First-principles data

With r²SCAN on r²SCAN+rVV10 geometries, we obtain for a free-standing (110) film of 6 cation layers cut from rutile (P42/mnm) TiO2 (2×1 cell, bare, doped with 1 Ba for Ti and 1 O vacancy per 38 Å² cell, dopants in the second cation layer) (remark: the same calculation in r2SCAN+rVV10 missed its lab check) a Ba segregation energy relative to the film center, negative if favourable of -0.739 eV per Ba.